First-principles data

We ran HSE06 ΔSCF on r2SCAN+rVV10 geometries on a surface N atom (bonded to 3 Si; 3.7 Å below the adsorbate-free surface's top heavy atom) beside reacted CF3COOH (split into C2F3O2 (on Si) and H (on N)) on amorphous Si3N4 surface with 4.3 NH2 and 4.3 NH groups per nm² (surface coverage 0.86 nm⁻²) (remark: its lab check passed, but had no case like this; one small patch, and a learned potential made the glass; the surface is metastable, as it has a lower form; other products may be lower) and found that its BE(N 1s) relative to E_vac of the surface prior to adsorption (single-line experimental calibration) is 401.25 eV and its N 1s core-level shift with respect to the substrate line is 0.17 eV.